CdHgSSe (Ima2); B3LYP; theoretical electronic band gap: 1.13 eV
Ge2NbPt2 (I4/mmm); PBEsol; wavenumber of the lowest-lying optical phonon at the Brillouin zone centre (negative if imaginary): -51.52 cm-1